Simulation summary

[r2SCAN on r2SCAN+rVV10 geometries] α-cristobalite SiO2(101) with 4.9 single silanols per nm², surface O atom (bonded to Si, and to Si of the adsorbate; 0.1 Å above the adsorbate-free surface's top heavy atom) beside the adsorbed product of the step O-H* + SiHCl3 → O-SiHCl2* + HCl, coverage 0.61 per nm² (remark: the product may have lower forms): initial-state Bader charge of O (no core hole) = -1.62 e, Bader atomic charge q(O) in the core-hole final state, hole charge counted = -0.91 e
[r2SCAN on r2SCAN+rVV10 geometries] hydroxylated (001) surface of monoclinic HfO2 with 7.6 bridging OH groups per nm², surface O atom (bonded to 2 Hf; accepting an H bond from N; 0.8 Å below the adsorbate-free surface's top heavy atom) beside reacted Hf(NMe2)4 (turned into C8H25HfN4 (with H from the slab, on Hf and O)), coverage 0.95 per nm² (remark: other products may be lower): initial-state Bader charge of O (no core hole) = -1.27 e, Bader atomic charge q(O) in the core-hole final state, hole charge counted = -0.77 e